DFT results

Ta₂Zr₃ (space group Fmmm) | r2SCAN | calculated electronic band gap 0.0 eV
Cr6AlGa2C3 (space group C2/m) | r2SCAN (remark: doubtful) | near-Fermi-level density of states (DOS, window half-width ≈ 0.4 eV) 0.639 states/eV per atom | spin polarization near E_F 15.61 % | Γ-point frequency of the computational cell's topmost phonon branch 675.1 1/cm | largest atomic spin magnetic moment 2.011 Bohr magnetons | ΔE_mix vs. R3̄m Cr₂AlC and R3̄m Cr₂GaC 7.399 meV per atom
HfPt₂ (space group I4/mmm) | TM | volume 17 Å^3/atom
WRuCu2 (space group Cmcm) | r2SCAN | volume 13 Å^3/atom